Calculated properties

Q: What does r²SCAN+D4 give for a Ge₃TeSe₂(10-13) slab in P3m1, no. 156?
A: The γ_surf is 0.3 J m⁻².

Task: estimate the r2SCAN result for the (10-14) surface of Hf3CoIrCuInSb2 in P3m1 (no spin) (remark: may be polar).
Answer: γ_surf 1.8 J m⁻²

When Nb (Im-3m) is measured, the mean surface energy is 2.1 J/m² (high temperature, printed temperature unit doubtful).
Task: estimate the r2SCAN result for a columbium(001) slab.
Answer: γ_surf 2.4 J m⁻²

Task: estimate the r²SCAN+U+rVV10 result for the (110) surface of La2Cu(SeO3)4 in P21/c (remark: perhaps lowered by a distortion).
Answer: γ_surf 0.6 J m⁻²

Task: estimate the r2SCAN result for a Ba₆Cu₄Sc₃InO₁₀S₄(113) slab in Amm2, no. 38.
Answer: γ_surf 0.8 J m⁻²

Q: What does r²SCAN+rVV10 give for a Ca₄P₂O(101) slab in I-42d, no. 122 (remark: may be polar)?
A: The γ_surf is 0.8 J m⁻².

Q: What does r2SCAN give for a Sm₃Os₄Ge₁₃(210) slab in Pm-3n, no. 223?
A: The γ_surf is 1.2 J m⁻².

Task: estimate the r2SCAN result for a LiBa₄Ni(100) slab in F-43m, no. 216.
Answer: γ_surf 0.4 J m⁻²

Q: What does r²SCAN+rVV10 give for an In₂SnS₄(001) slab in Pnma, no. 62?
A: The γ_surf is 0.4 J m⁻².

Task: estimate the r2SCAN result for a SrNi₂In₃(20-21) slab in P6/mmm, no. 191 (non-spin-polarized).
Answer: γ_surf 0.9 J m⁻²

Q: What does r2SCAN give for an YWSbO₆(010) slab in P2₁2₁2₁, no. 19?
A: The γ_surf is 0.4 J m⁻².

Task: estimate the r²SCAN+rVV10 result for a Cs₈PdI₆(110) slab in I4/mmm, no. 139.
Answer: γ_surf 0.3 J m⁻²

Task: estimate the r2SCAN result for a Lu₂OsAl₃(10-12) slab in P6₃/mmc, no. 194.
Answer: γ_surf 1.6 J m⁻²

Task: estimate the r²SCAN+rVV10 result for a La₃Os₄Ir₂(01-11) slab in P-3m1, no. 164.
Answer: γ_surf 2.0 J m⁻²

Task: estimate the r2SCAN result for a LaPtIn₂(021) slab in Cmcm, no. 63.
Answer: γ_surf 0.9 J m⁻²

Q: What does r²SCAN+rVV10 give for a CsHfReN₄(0001) slab in R-3m, no. 166?
A: The γ_surf is 0.2 J m⁻².

Task: estimate the r2SCAN result for an InGaO₃(010) slab in Pna2₁, no. 33.
Answer: γ_surf 1.3 J m⁻²

Q: What does r2SCAN give for a ScAgAl₃(110) slab in Cmmm, no. 65?
A: The γ_surf is 1.2 J m⁻².

Q: What does r2SCAN give for a La₃Fe₂Sb₆(001) slab in P2₁/m, no. 11?
A: The γ_surf is 0.8 J m⁻².

Q: What does r2SCAN give for a double perovskite barium zinc tungstate(110) slab?
A: The γ_surf is 1.0 J m⁻².

Q: What does r2SCAN give for the (02-21) surface of LuAg4Sc3S8 in P3m1?
A: The γ_surf is 0.4 J m⁻².

Q: What does r2SCAN give for an AcAsSe(001) slab in Pnma, no. 62?
A: The γ_surf is 0.5 J m⁻².

Task: estimate the r²SCAN+rVV10 result for the (001) surface of Sr2SbS2 in P4/nmm (remark: perhaps lowered by a distortion).
Answer: γ_surf 0.2 J m⁻²

Task: estimate the r2SCAN result for the (10-11) surface of Mo2Ga2C in P63/mmc.
Answer: γ_surf 1.8 J m⁻²

Q: What does r²SCAN+rVV10 give for a GdBi₈Ge₇SbTe₁₉(001) slab in Cm, no. 8?
A: The γ_surf is 0.2 J m⁻².

Q: What does r2SCAN give for the (530) surface of Al5AsP4 in Cmc21?
A: The γ_surf is 0.9 J m⁻².

Task: estimate the r2SCAN result for a lanthanum dialuminide(10-11) slab in P6/mmm, no. 191.
Answer: γ_surf 1.0 J m⁻²

Q: What does r²SCAN+rVV10 give for the (001) surface of Cu2Al2Te3Se in C2?
A: The γ_surf is 0.6 J m⁻².

Q: What does r2SCAN give for the (112) surface of Sc2HfN3 in I4/mmm?
A: The γ_surf is 1.8 J m⁻².

Q: What does r²SCAN+U give for an Al₃VO₆(100) slab in P2/c, no. 13?
A: The γ_surf is 1.9 J m⁻².

Q: What does r2SCAN give for a MgAuGa(112) slab in Pnma, no. 62?
A: The γ_surf is 0.9 J m⁻².

Q: What does r2SCAN give for a Pd₃Pb₃Bi₄(101) slab in P4/m, no. 83?
A: The γ_surf is 0.5 J m⁻².